We ran HSE06 on yttrium scandium oxide (YScO4) [Cm] and found that its a-axis length is 6.692 Å, its b-axis lattice constant is 3.543 Å, its c-axis lattice parameter is 5.949 Å, its density is 4.684 g cm⁻³, its nearest-neighbor distance averaged over all atoms is 1.915 Å and its angle β between the conventional lattice vectors a and c is 95.89 degrees.

When CrCoPt6 [P4mm] (+1% biaxial strain in the (001) plane) is calculated with PBEsol, the cell volume per atom is 14 Å3/atom.

When Sc8Ge4TeSe3 [R-3m] is calculated with r2SCAN, the formation energy is -1.4 eV per atom.

We ran SCAN+rVV10 on ordered Sc0.6Ga0.4N [I-4m2] (-3.6% (001) biaxial strain) and found that its m_h* (harmonic average over directions) is 0.890 m_0.

We ran WC on BaEuCu2Se2F2 [P4mm] (remark: doubtful: so small a gap may close between the k-points) and found that its calculated band gap is 0.1 eV.

When tetragonal InTe [I4/mcm] (+2.4% [001] uniaxial strain, lateral dimensions fixed) is calculated with BEEF-vdW, the photon energy at which the absorption coefficient reaches 10 μm⁻¹ is 1.603 eV, the reflectivity R(λ = 589 nm) is 47.02 %, the refractive index at 589 nm is 4.686, the extinction coefficient k at 589 nm is 1.745, the refractive index at 193 nm is 0.815 and the extinction coefficient k at 193 nm is 1.926.

When NbV4Rh [F-43m] is calculated with HISS, the calculated band gap is 0.0 eV.

We ran evGW0@r²SCAN on orthorhombic CaZrO3 (at 8 GPa) and found that its calculated band gap is 6.2 eV.

When vacancy-ordered double perovskite Cs2HfBr6 is calculated with DD-PBE0, the calculated band gap is 5.7 eV.

When barium ruthenium platinum oxide (BaRuPtO6) [P312] is calculated with PBEsol+DMFT, the maximum PM-phase persistent d-shell moment is 1.619 μB and the maximum equal-time d-shell moment is 2.193 μB.

We ran HSE06 on In2Te [P63/mmc] and found that its DOS within ~0.2 eV of E_F is 0.196 states/eV per atom.

When Sr2MgAsPO8 [R3m] is calculated with PBEsol, the cell volume per atom is 13 Å3/atom.